{"formula": "Ba4Ga3Si", "sg": "Pmm2", "xc": "optB86b-vdW", "formation energy [eV/atom]": -0.43}
{"formula": "YTa3O9", "sg": "P2_1/m", "xc": "DD-r²SCANH with spin-orbit coupling", "excess of the smallest direct bandgap over the fundamental bandgap at the DD-r2SCANH level [eV]": 0.14}